Q: What does DFT (r2SCAN) give for SrYAu₂ (space group #123)?
A: The intraband plasma frequency is 5.14 eV, the vF,rms is 5.82 ×10⁵ m/s, the bulk resistivity × electron mean free path is 11.4 ×10⁻¹⁶ Ω m², the smallest intraband plasma frequency is 4.75 eV, the max. plasma freq. is 5.33 eV and the resistivity scaling figure of merit ρλ for the best axis is 10.9 ×10⁻¹⁶ Ω m².

Q: What does DFT (r2SCAN) give for Th₂TlH₄ (space group #140)?
A: The intraband plasma frequency is 3.24 eV, the vF,rms is 5.70 ×10⁵ m/s, the bulk resistivity × electron mean free path is 28.7 ×10⁻¹⁶ Ω m², the smallest intraband plasma frequency is 2.73 eV, the max. plasma freq. is 4.08 eV and the resistivity scaling figure of merit ρλ for the best axis is 22.1 ×10⁻¹⁶ Ω m².

Q: What does DFT (r2SCAN) give for Ni2RuRh3 (space group Fddd)?
A: The intraband plasma frequency is 4.45 eV, the vF,rms is 2.88 ×10⁵ m/s, the bulk resistivity × electron mean free path is 8.13 ×10⁻¹⁶ Ω m², the smallest intraband plasma frequency is 3.66 eV, the max. plasma freq. is 5.43 eV and the resistivity scaling figure of merit ρλ for the best axis is 6.07 ×10⁻¹⁶ Ω m².

Q: What does DFT (r2SCAN) give for Ti₃InCN (space group #164)?
A: The intraband plasma frequency is 2.51 eV, the vF,rms is 2.62 ×10⁵ m/s, the bulk resistivity × electron mean free path is 22.8 ×10⁻¹⁶ Ω m², the smallest intraband plasma frequency is 1.35 eV, the max. plasma freq. is 2.93 eV and the resistivity scaling figure of merit ρλ for the best axis is 16.8 ×10⁻¹⁶ Ω m².

Task: estimate the r2SCAN+U result for Mn3Nb(PO4)6 (space group R3).
Answer: intraband plasma frequency 0.33 eV, vF,rms 0.34 ×10⁵ m/s, bulk resistivity × electron mean free path 175 ×10⁻¹⁶ Ω m², smallest intraband plasma frequency 0.27 eV, max. plasma freq. 0.41 eV and resistivity scaling figure of merit ρλ for the best axis 119 ×10⁻¹⁶ Ω m²

Q: What does DFT (r2SCAN) give for CaAg8Ga4 (space group I4/mmm)?
A: The intraband plasma frequency is 5.22 eV, the vF,rms is 8.47 ×10⁵ m/s, the bulk resistivity × electron mean free path is 16.6 ×10⁻¹⁶ Ω m², the smallest intraband plasma frequency is 4.71 eV, the max. plasma freq. is 6.12 eV and the resistivity scaling figure of merit ρλ for the best axis is 12.2 ×10⁻¹⁶ Ω m².

Q: What does DFT (r2SCAN) give for La4MgZn2 (space group R-3m)?
A: The intraband plasma frequency is 2.54 eV, the vF,rms is 2.72 ×10⁵ m/s, the bulk resistivity × electron mean free path is 22.2 ×10⁻¹⁶ Ω m², the smallest intraband plasma frequency is 2.37 eV, the max. plasma freq. is 2.62 eV and the resistivity scaling figure of merit ρλ for the best axis is 20.8 ×10⁻¹⁶ Ω m².

Task: estimate the DFT (r2SCAN) result for Ba5Ag2AuO (space group Cmc21).
Answer: intraband plasma frequency 1.68 eV, vF,rms 2.53 ×10⁵ m/s, bulk resistivity × electron mean free path 47.3 ×10⁻¹⁶ Ω m², smallest intraband plasma frequency 1.32 eV, max. plasma freq. 1.92 eV and resistivity scaling figure of merit ρλ for the best axis 39.8 ×10⁻¹⁶ Ω m²

Q: What does DFT (r2SCAN) give for Co₃Ni₂Ga₃ (space group #6)?
A: The intraband plasma frequency is 5.45 eV, the vF,rms is 5.45 ×10⁵ m/s, the bulk resistivity × electron mean free path is 11.3 ×10⁻¹⁶ Ω m², the smallest intraband plasma frequency is 5.02 eV, the max. plasma freq. is 5.77 eV and the resistivity scaling figure of merit ρλ for the best axis is 9.79 ×10⁻¹⁶ Ω m².

Task: estimate the DFT (r2SCAN) result for V2CoPtH (space group P4/mmm).
Answer: intraband plasma frequency 4.46 eV, vF,rms 4.23 ×10⁵ m/s, bulk resistivity × electron mean free path 11.0 ×10⁻¹⁶ Ω m², smallest intraband plasma frequency 4.05 eV, max. plasma freq. 4.65 eV and resistivity scaling figure of merit ρλ for the best axis 9.86 ×10⁻¹⁶ Ω m²

Task: estimate the DFT (r2SCAN) result for Ba2AgO2Cl2 (space group I4/mmm).
Answer: intraband plasma frequency 2.63 eV, vF,rms 7.58 ×10⁵ m/s, bulk resistivity × electron mean free path 54.0 ×10⁻¹⁶ Ω m², smallest intraband plasma frequency 0.05 eV, max. plasma freq. 3.22 eV and resistivity scaling figure of merit ρλ for the best axis 36.0 ×10⁻¹⁶ Ω m²

Task: estimate the DFT (r2SCAN) result for Zr3ZnGa3 (space group C2/m).
Answer: intraband plasma frequency 2.59 eV, vF,rms 3.30 ×10⁵ m/s, bulk resistivity × electron mean free path 26.1 ×10⁻¹⁶ Ω m², smallest intraband plasma frequency 2.17 eV, max. plasma freq. 3.11 eV and resistivity scaling figure of merit ρλ for the best axis 18.0 ×10⁻¹⁶ Ω m²